Calculated properties

1. surface reaction CH<sub>2</sub>N(ads) → CH<sub>2</sub>(ads) + N(ads) on the Mo/N termination of β-Mo<sub>2</sub>N(001): r2SCAN+rVV10//rev-vdW-DF2 (remark: not checked against measurements) ΔE of reaction with adsorbates at infinite separation -0.34 eV
2. amorphous HfO<sub>2</sub> with 6.7×10¹⁴ OH/cm², reaction [C5H9O2]* + HfCp(NMe2)3 → NMe2* + [C5H9O2]Hf(C5H5)(NMe2)2* (HfCp(NMe2)3 = (cyclopentadienyl)tris(dimethylamido)hafnium) at a full inhibitor layer of pivalic acid (bound by tBuCOOH + OH* → C5H9O2* + H2O; 3.3 per nm²), less one molecule per cell,, cell footprint 1.19 nm²: optB88-vdW//r2SCAN+rVV10 (remark: not checked against measurements; a product has no bond to the surface, and might desorb; one patch of a glass that a learned potential made) ΔE<sub>r</sub> for forming the adsorbed products from the non-interacting reactants -1.20 eV
3. Cu<sub>2</sub>O(100) surface bearing 5.6 bridging OH groups per nm², representing the native oxide of copper, reaction Ti(NMe2)4 → Ti(NMe2)3* + NMe2* (with further changes of bonds; Ti(NMe2)4 = tetrakis(dimethylamido)titanium), cell footprint 1.43 nm²: r2SCAN+rVV10 (remark: not checked against measurements; other bonds change too) ΔE<sub>r</sub> for forming the adsorbed products from the non-interacting reactants -2.04 eV
4. N<sub>2</sub>H<sub>4</sub>* → 2 NH<sub>2</sub>* on Ru(10-11): optB88-vdW//rev-vdW-DF2 (remark: not checked against measurements) ΔE of reaction with adsorbates at infinite separation -2.13 eV